Calculated properties

Within dielectric-dependent hybrid r²SCAN, Al2O3 (space group R-3c) is found to have a theoretical band gap of 10.3 eV. In experiments on it, the band gap is 8.8 eV (α, 300 K).

Within dielectric-dependent hybrid r²SCAN, TiO2 (space group P42/mnm) is found to have a theoretical band gap of 3.4 eV. Measurements on it find a band gap of 3.05 eV (rutile, approximate).